With r2SCAN, we obtain for MgMnRh4Al2 (space group P4/mmm) a resistivity–mean free path product along the worst axis of 16.4 ×10⁻¹⁶ Ω m².

With r2SCAN, we obtain for CaCrOTe2 (space group C2/m) a resistivity–mean free path product along the worst axis of 164 ×10⁻¹⁶ Ω m².

Calculations on B2CoNbNi (space group I-4m2, tetragonal) with r2SCAN yield a resistivity–mean free path product along the worst axis of 12.3 ×10⁻¹⁶ Ω m².

With r2SCAN, we obtain for LiSrMgAu2 (space group I-4m2) a resistivity–mean free path product along the worst axis of 17.9 ×10⁻¹⁶ Ω m².

Calculations on ordered CuSe0.5S0.5 (space group I-42d, tetragonal) with r2SCAN yield a resistivity–mean free path product along the worst axis of 10.6 ×10⁻¹⁶ Ω m².

With r2SCAN, we obtain for Ga2La4P (space group C2/m, monoclinic) a resistivity–mean free path product along the worst axis of 41.4 ×10⁻¹⁶ Ω m² and a degree of transport spin polarisation of 19 %.

With r2SCAN+rVV10, we obtain for Au3Ba8Zn (space group R-3m, rhombohedral) a resistivity–mean free path product along the worst axis of 34.6 ×10⁻¹⁶ Ω m² and a degree of transport spin polarisation of 4 %.

With r2SCAN, we obtain for Au3Ca2PdZn4 (space group P-4m2, tetragonal) a resistivity–mean free path product along the worst axis of 19.5 ×10⁻¹⁶ Ω m².